DFT results

orthorhombic Ca2SnS4 [Pbam], neutral S-on-Sn antisite defect, 28 atoms/cell; HSE; calculated widest gap near the Fermi level 1.819 eV; calculated gap between filled and empty levels 1.819 eV; vs experiment: undoped Ca2SnS4 (orthorhombic): band gap = 2.32 eV
MgP2 [Cmce], Pb substituting for P (3-fold site), 1 in 48; optB86b-vdW (remark: doubtful: it includes the strain energy of another functional's geometry); substitution energy 2.27 eV
trigonal HfPd3Al2 [P-3m1]; N12; density of states within about 0.4 eV of the Fermi level 0.469 states/eV per atom
FeSeS [P213], (001) surface, 13.8 Å film; HSE12; calculated band gap 2.91 eV
triclinic Nb2O5 [P-1]; HISS; calculated widest gap near the Fermi level 4.453 eV; calculated gap between filled and empty levels 4.453 eV; vs experiment: Nb2O5 (U3O8 type): band gap = 3.3 eV
trigonal Li2HfBr6 [P-31m], nanosheet, thickness of 2 layers; HSE06+D3; calculated smallest direct gap 4.613 eV
β-CuCNS [R3m], Al substituting for Cu, 1 in 8; HSE; substitution energy 2.79 eV
triclinic In3GaAl2AsSb5 [P1]; r²SCAN; hole mass (harmonic mean over directions) 0.102 m_e; energy of mixing from Ga4Al2AsSb5 and In4Al2AsSb5 in the C2 structure 1.403 meV/atom